Calculated properties

According to HSE06, Pt_Cu (site 1 of 3) in Cu3 La2 Ni1 Si4 (P-4m2) (1 in 9) has a density of states N(E) averaged over approximately EF ± 0.4 eV of 0.277 states/eV per atom.

At the PBEsol+D3(BJ) level, Cu2HgSnSe3Te (Cm) shows a density of states N(E) averaged over approximately EF ± 0.4 eV of 0.183 states/eV per atom.

According to PBEsol, Zr substituting for Sc (6-fold site) in Sc7Cl12 (R-3) (1 in 14) has a density of states N(E) averaged over approximately EF ± 0.4 eV of 0.688 states/eV per atom.

According to r2SCAN, Al1 As1 Ga3 N3 (Pm) has a density of states N(E) averaged over approximately EF ± 0.4 eV of 0.040 states/eV per atom.

According to r2SCAN, Zr_W (site 1 of 3) in C2 N5 Nb2 W5 (P-6m2) (20% Zr) has a density of states N(E) averaged over approximately EF ± 0.4 eV of 0.277 states/eV per atom.

At the HSE06 level, neutral V_Ba (13-fold site) in Ba2 S1 (P4/nmm) (24-atom cell) shows a density of states N(E) averaged over approximately EF ± 0.4 eV of 0.697 states/eV per atom.

At the MN15-L level, Mo1 Ta1 W5 (Fmm2) shows a density of states N(E) averaged over approximately EF ± 0.4 eV of 0.431 states/eV per atom.

At the AM05 level, Bi2 Ca1 O6 Ru1 (R3) (remark: doubtful: the smearing may have much effect on the result) shows a density of states N(E) averaged over approximately EF ± 0.4 eV of 0.396 states/eV per atom, a degree of spin polarisation around EF of -56.82 % and a maximum local spin moment of 1.260 μ_B.

At the PBEsol level, Al2 Co6 Nb1 Rh6 Ta1 (Imm2) shows a density of states N(E) averaged over approximately EF ± 0.4 eV of 1.165 states/eV per atom, a GH of 100.9 GPa, a polycrystalline Young's modulus (Hill) of 267.1 GPa, a max. Γ phonon freq. (computed cell) of 329.8 cm-1, a ΔH_mix relative to TaRh3Co3Al (Amm2) and NbRh3Co3Al (Amm2) of 0.035 meV per atom and a ν (Hill average) of 0.324.

At the SG4 level, Si_Ga (site 3 of 3) in Cu6 Ga6 Y1 (C2/m) (1 in 12) shows a density of states N(E) averaged over approximately EF ± 0.4 eV of 0.259 states/eV per atom.

At the PBEsol level, neutral La_Mg (next to 1 Au, 5 La, 4 Mg and 2 Pd) in Au1 La2 Mg4 Pd1 (Amm2) (32-atom cell) shows a density of states N(E) averaged over approximately EF ± 0.4 eV of 0.672 states/eV per atom.

At the PBEsol level, neutral Vac_Pd (site 2 of 5) in Pd14 Sc1 V1 (P4/mmm) (32-atom cell) shows a density of states N(E) averaged over approximately EF ± 0.4 eV of 1.121 states/eV per atom, a degree of spin polarisation around EF of 2.18 %, a net spin magnetisation per cell of 0.466 μ_B and a maximum local spin moment of 0.235 μ_B.